Calculated properties

Compound, Symmetry, Method, States at the Fermi level [per eV per atom]
Y8C3OSe4, R-3m, DFT (r2SCAN), 0.25